According to PBEsol+D3(BJ), a neutral aluminum-on-copper antisite defect (AlCu) in 2H delafossite copper(I) aluminate (32-atom simulation cell, with respect to the elemental phases) (remark: doubtful: it includes the strain energy of another functional's geometry) has a formation energy of -0.71 eV.